Crystal  System  Functional  Remark  Activation energy [eV]  E_b,rev referenced to the adsorbed products [eV]
OH-terminated α-cristobalite SiO2(101), 4.9 single SiOH/nm²  reaction O-SiH2(NHtBu)* → O-SiH2(NH2)* + Me2C=CH2 (alkene elimination; following O-H* + SiH2(NHtBu)2 → O-SiH2(NHtBu)* + tBuNH2; the grafted Si is bonded to one O of the surface), 1.63 nm² cell  rev-vdW-DF2//r2SCAN+rVV10  not checked against measurements  1.73  1.14